r²SCAN+U gives Ca2NiO4 in I4/mmm a N(E_F) of 0.47 per eV per atom.

r2SCAN predicts that the Sc-Ag compound Sc4Ag in #139 has a N(E_F) of 0.81 per eV per atom.